rhombohedral ordered Al1.5Ga0.5O3 [R3] was studied in MACE-MPA-0+D3(BJ) (machine-learned potential), where its formation energy equals -2.96 eV per atom.
tetragonal LaScGa2O6 [I-42m] was studied in SevenNet-l3i5 (machine-learned potential), where its formation energy equals -2.53 eV per atom.
monoclinic HfTaWC3 [C2/c] was studied in DFT (PBE), where its formation energy equals -0.51 eV per atom.
monoclinic In2GaAl3N6 [Cm] was studied in PBE+D4 (remark: doubtful: it includes the strain energy of another functional's geometry), where its formation energy equals -0.84 eV per atom.
SrPb2Cr3O9 [Fmm2] was studied in PBE+U, where its formation energy equals -2.07 eV per atom.
monoclinic Ti3WSi8 [Cm] was studied in DFT (r2SCAN), where its formation energy equals -0.38 eV per atom.
Within DFT (PBE), orthorhombic ordered In0.5Ga0.5Te [I222] (remark: doubtful: it includes the strain energy of another functional's geometry) is found to have a formation energy of -0.23 eV per atom.
trigonal ordered InTe0.25Se0.5S0.25 [P3m1] was studied in DFT-LDA, where its formation energy equals -0.47 eV per atom.